Computed values

According to r2SCAN+rVV10//rev-vdW-DF2, MeCp adsorbed on Pt(111) (remark: the same calculation in rev-vdW-DF2 missed its lab check) has a reaction energy of formation from gaseous CH4 and gaseous H2 of 4.74 eV. According to scalar-relativistic MP2, a single gas-phase pair of neutral Ti and Tl atoms (lowest-lying state found, unrestricted orbitals) (remark: unlike r2SCAN's) has a number of unpaired electrons (nα − nβ) at r = 1.8 Å of 5, a number of unpaired electrons (nα − nβ) at r = 2.2 Å of 1 and a number of unpaired electrons (nα − nβ) at r = 2.4 Å of 3. At the PBEsol level, polar orthorhombic (Pca21) Hf0.5Zr0.5O2 with Si on 6.25% of the cation sites (stress-free, one quasi-random Hf15Zr15Si2O64 cell, uniform polarization reversal through the tetragonal structure) (remark: the same calculation in r2SCAN+rVV10 missed its lab check; the tetragonal structure is distorted; real films switch at far lower fields) shows an intrinsic Ec from the steepest slope of the path (forward) of 24.0 MV/cm and an ideal coercive field from the steepest point of the switching energy profile, backward of 8.9 MV/cm. At the r²SCAN level, RuO2 (space group P42/mnm, no. 136) (remark: run without spin, though r2SCAN would give the crystal moments) shows a unit cell dimension a of 4.482 Å and a c of 3.110 Å. When RuO2 (P42/mnm) is measured, a = 4.51, c = 3.11 Å (tetragonal). At the a collision-limit estimate on ωB97M-V//PBE0-D3(BJ) with Lindemann falloff level, the gas-phase reaction NiCp(NO) → Ni(NO) + Cp (remark: not checked against measurements; spin-contaminated) shows a common logarithm of an upper bound to k in s⁻¹ at 300 °C, N2 bath gas at 100 Pa of -15.4. At the CCSD(T)//ωB97X-D3(BJ) level, the gas-phase dissociation RhH(PF3) → Rh(PF3) + H (remark: not checked against measurements) shows a 0 K bond dissociation energy of 2.89 eV. At the rev-vdW-DF2 level, a single Zn adatom on bare θ-TaN(0001), ending in Ta (remark: the same calculation in r2SCAN+rVV10 missed its lab check on barriers) shows a lowest-barrier direction's hop activation energy of 0.227 eV. At the HSE06 on r2SCAN geometries level, an O atom (bonded to 1 In, 1 Ga and 1 Zn; 3.26 Å from the defect) at interstitial H (charge -1; as a hydroxyl; nearest metals Ga at 2.4 Å, Zn at 2.6 Å, In at 2.7 Å, In at 2.7 Å and Zn at 3.0 Å) in amorphous indium gallium zinc oxide with an atomic ratio of In:Ga:Zn = 1:3:6 (remark: such values missed their lab check; a learned potential made the glass; metals trap two of the electrons, and in HSE06 such forms are almost never as stable as charge +1) shows a C_Q(¹⁷O) of 5.01 MHz. According to HSE06 on r2SCAN geometries, an O atom (bonded to 2 In and 1 Ga; 3.72 Å from the defect) at an O vacancy (charge 0; the missing O was bonded to 2 In and 1 Zn; nearest metals In at 1.8 Å, In at 1.8 Å, Zn at 2.9 Å, Zn at 3.4 Å and Ga at 3.6 Å) in amorphous form of InGaZnO4 (remark: such values missed their lab check; a learned potential made the glass) has a C_Q(¹⁷O) of 4.44 MHz. According to HSE06 ΔSCF on r2SCAN+rVV10 geometries, a surface Si atom (bonded to 2 O and C, and to Cl of the adsorbate; 1.9 Å below the adsorbate-free surface's top heavy atom) beside reacted atomic Cl (bonded to the surface, from which CH3 came loose) on amorphous SiO2 with 4.1 Si-CH3 per nm² (coverage 0.69 per nm²) (remark: its lab check passed, but had no case like this; one small patch, and a learned potential made the glass; other products may be lower) has a Si 2p3/2 BE (vs. E_vac of the adsorbate-free surface, one-point calibration to experiment) of 107.59 eV and a Si 2p3/2 binding energy shift relative to the substrate peak of -0.52 eV. At the transition-state theory on optB88-vdW//r2SCAN+rVV10 level, tetrakis(dimethylamido)hafnium adsorbed on a full inhibitor layer of benzaldehyde (bound by benzaldehyde → C7H5O* + ½ H2; 2.0 per nm²), less one molecule per cell, on clean tungsten (110) surface (in-plane cell area 1.48 nm²) (remark: not checked against measurements; with estimated vibrations) shows an Arrhenius desorption activation energy of the intact molecule at 250 °C of 2.00 eV, a decadic logarithm of the molecular desorption rate constant in s⁻¹ at 150 °C of -0.2, a decadic logarithm of the molecular desorption rate constant in s⁻¹ at 250 °C of 4.4 and a decadic logarithm of the molecular desorption rate constant in s⁻¹ at 350 °C of 7.5. At the transition-state theory on RPBE//r2SCAN+rVV10 level, the reaction GeH4(g) → GeH3* + H* (dissociative adsorption; GeH3 goes to the Ge atom and H to the Si atom) at the two atoms of one dimer (bare Si and bare Ge) on clean Si0.75Ge0.25(001)-(2×1) strained to Si (−1.0%) (in-plane supercell area 2.36 nm²) (remark: r2SCAN+rVV10 missed its lab check on barriers; one random arrangement of the alloy; other bonds change too) shows a log10(rate/s⁻¹) per free site from the gas at 1 Torr, 400 °C of -0.3, a log10(rate/s⁻¹) per free site from the gas at 1 Torr, 600 °C of 0.6, a log10(rate/s⁻¹) per free site from the gas at 1 Torr, 800 °C of 1.2 and a log10(rate/s⁻¹) per free site from the gas at 1 Torr, 1000 °C of 1.6. According to LDA, rutile-type TiO2 with 2 substitutional Y on the Ti sublattice and 1 vacancy on the O sublattice per 8-formula-unit cell (configuration: lowest energy found, film: (110) pseudomorphic on RuO2, space group: Cm, axes: ideal rutile with a ≤ b, single domain, 0 K, fixed strain) (remark: the same calculation in r2SCAN+rVV10 missed its lab check; the rutile cell is partly reconstructed; for one orientation of the dopants; the cell is polar, so this may be a frozen ferroelectric's response; undoped rutile TiO2 comes out much too soft) has an avg. static dielectric constant κ of 33.1, an out-of-plane static dielectric constant of 14.5, an εa(0) of 22.7, a total (electronic + ionic) dielectric constant along b of 28.3 and a static relative permittivity along the c axis of 48.2. According to r2SCAN+rVV10, RuCp2 adsorbed on Ru(0001), with a quarter layer of O in hcp hollows (2×2) (adsorbed without dissociation, 0.99/nm²) (remark: not checked against measurements) has an adsorption energy (negative if bound) of -1.08 eV. According to HSE06, interstitial Ir in α-Al2O3 (space group R-3c) (net spin 0 μB at charge +1 and 1 μB at charge 0) (remark: one charge is never the lowest (negative U)) has a (+/0) charge transition level above the VBM of 5.50 eV and a (+/0) charge transition level below the CBM of 2.62 eV. According to ωB97M-V//ωB97X-D3(BJ), the gas-phase dissociation Si(OH)3(OMe)⁺ → Si(OH)2(OMe)⁺ + OH (remark: not checked against measurements) has a fragmentation energy at 0 K of 2.36 eV. According to RPBE on r2SCAN+rVV10 geometries, a wurtzite-type ZnO(0001) capacitor with Si-terminated NiSi2(111) electrodes at zero bias (single-domain ferroelectric 8 cation planes thick, misfit taken up by straining fluorite-type NiSi2, abrupt interfaces) (remark: the same calculation in r2SCAN+rVV10 missed its lab check; carriers spilled into the film in r2SCAN+rVV10, so barriers and fields reflect a pinned band edge, not the interface; includes any change in the interface's bonding) has an electron barrier change ΔΦn upon polarization switching (away from the electrode minus toward it) of -0.58 eV. According to PBE0-D3(BJ), the gas-phase reaction TaCl4(OEt) → TaHCl4 + MeCHO has an imaginary frequency of the transition state (absolute value) of 137 cm^-1, a RTS(C-H) for bond breaking of 2.147 Å, a RTS(Ta-O) for bond breaking of 2.233 Å and a transition-state Ta-H bond length (bond being formed) of 1.783 Å. According to rev-vdW-DF2, Al(Me-amd)Cl2 adsorption on the Al/Co-terminated (110) surface of CoAl (Me-amd: N,N'-dimethylacetamidinate) has a nearest surface Co distance from adsorbate Al of 2.28 Å, a d_min(Al_ads-Al_surf) of 2.98 Å, a nearest surface Al distance from adsorbate N of 2.03 Å, a nearest surface Co distance from adsorbate N of 2.12 Å, a nearest surface Co distance from adsorbate Cl of 2.43 Å and an Al–N bond length in the adsorbate of 1.98 Å. At the ωB97M-V//ωB97X-D3(BJ) level, the gas-phase dissociation InCl2(NEtMe)⁺ → InCl2⁺ + NEtMe (remark: not checked against measurements; the ion is at best metastable) shows a fragmentation energy at 0 K of 2.53 eV. According to HSE06 + transition-state theory with a kT/h prefactor, O-vacancy defect near the interface of an amorphous Al2O3 film on amorphous InGaZnO4 (2.5 Å into the amorphous InGaZnO4 from interface 2, total charge +2, reaction: H in the O vacancy + H on a nearby anion → the vacancy + H2) (remark: one path at one site in one model; an end point may not be fully relaxed; not checked against measurements) has a log10 kr (s⁻¹, ZPE-corrected, T = 125 °C) of 3.7 and a log10 kr (s⁻¹, ZPE-corrected, T = 400 °C) of 7.7. According to r2SCAN+rVV10//rev-vdW-DF2, acac adsorbed on Si-terminated MnP-type RhSi(011) (axes b < a < c) (acac: acetylacetonate) (remark: the same calculation in rev-vdW-DF2 missed its lab check) has a formation energy E_f with respect to gaseous CH4, H2O and H2 of 4.12 eV. At the RPBE on rescaled r2SCAN geometries level, an additional O atom in a-Ru72B28 (in one cell, at the most stable site, with nearby atoms B 1.44, Ru 2.04, Ru 2.10, Ru 2.16, Ru 2.44 Å away, without zero-point energy) (remark: not checked against measurements; a learned potential made the glass) shows an energy of solution per solute atom at the most favorable site with respect to gas-phase triplet O2 of -0.05 eV. At the rev-vdW-DF2 level, one Rh atom on a free-standing 1H-TaS2 monolayer with a top-bottom S vacancy pair at the closest possible separation (transition state for permeation through the layer) shows a vertical distance from the sheet midplane of 0.00 Å, a net Bader charge of Rh of -0.85 e, a site-projected moment of Rh (Hirshfeld scheme) of 0.00 μ_B, a total magnetisation of 0 μ_B, a shortest Rh-Ta distance of 2.38 Å and a deformation energy, E_def, of the 2D sheet of 0.89 eV. At the G₀W₀@r2SCAN + r2SCAN relaxation energies level, a bromine-for-nitrogen substitution (Br_N) in beta-Si3N4 (at the 2c position, 3 × Si at ⟨d⟩ = 1.73 Å) (remark: the host's gap may be too narrow; not converged with the cell's size; not checked against measurements) shows a (2+/+) charge transition level above the VBM of 2.90 eV and a (+/0) charge transition level above the VBM of 3.26 eV. According to ωB97M-V/SMD//B3LYP-D4, Si–Br bond cleavage in SiH3-Br by HF in aqueous solution (microsolvated by 3 extra waters, 1 mol/L etchant, associative route) (remark: this method missed its lab check) has a ΔG(separated reactants → reactant complex) at 25 °C of 23.7 kJ/mol, a free energy of activation from the separated reactants to the first transition state at 25 °C (Si–F bond formation with 2 hydrogen transfers) of 25.8 kJ/mol, a Gibbs free energy of the intermediate (adduct) relative to the separated reactants at 25 °C of -7.8 kJ/mol and a relative Gibbs energy of the post-reaction complex (25 °C, separated reactants as zero) of -27.8 kJ/mol. At the ωB97X-D3(BJ) level, the pre-reaction complex of the gas-phase reaction MoCl5 + HOSiH2OSiH2OH → Mo(OSiH2OSiH2OH)Cl4 + HCl (doublet; second reactant: a molecular model of a pair of neighbouring silanols; surface modeled: silica) shows a r_Mo–Cl (bond cleaved in the reaction) of 2.29 Å, a Mayer bond index of the Mo-Cl bond that the reaction cleaves of 1.07, a r_H–O (bond cleaved in the reaction) of 0.98 Å, a Mayer bond index of the H-O bond that the reaction cleaves of 0.86, a Mo–O distance (bond formed in the reaction) of 2.21 Å and a Mayer bond order (MBO) of the Mo–O bond created during the reaction of 0.32. According to r²SCAN, the (201) twin boundary in monoclinic HfO2 has a shortest Hf-Hf distance of 3.12 Å, a shortest Hf-O distance of 1.96 Å and a shortest O-O distance of 2.47 Å. At the PBEsol on rescaled r2SCAN geometries level, a freestanding (111) thin film (t = 1.76 nm) of Rh (space group Fm-3m, no. 225) (8 layers of atoms, upper face decorated with ordered oxygen adatoms (8 nm⁻²), J ∥ [10-1], T = 300 K) (remark: not checked against measurements; functionals differ widely on its moments; for the clean film: the relaxation wasn't fully converged) shows a G_bal/G_bal,clean along the same crystal direction of 0.852. According to ωB97X-D3(BJ), gaseous IrCp(CO)(NH3)⁻ (doublet, in loosely held pieces, anion of: ammine(carbonyl)(cyclopentadienyl)iridium) has a shortest Ir–C distance of 1.801 Å and an Ir–N separation of 3.727 Å. At the RPBE-D3//r2SCAN+rVV10 level, HF adsorbed on fluorinated monoclinic ZrO2(-111), with 18.0 F per nm² (coverage 0.75 per nm², intact) (remark: not checked against measurements; the surface is metastable, as it has a lower form) shows an adsorption energy (negative if bound) of -0.30 eV. According to ωB97M-V//r2SCAN+rVV10, the reaction In* + 3 CH3SH(g) → In vacancy holding 3 H + In(SCH3)3(g) at a top In atom (originally bonded to 5 O) on pristine bixbyite In2O3(111) surface (1.78 nm² slab cell) (remark: r2SCAN+rVV10 missed its lab check on which materials etch) has a ΔE_rxn per atom removed (overall reaction) of -0.41 eV.